Q: What does r2SCAN+rVV10 give for cubic Bi3Ga4As(110) (P-43m)?
A: The surface energy is 0.54 J/m2.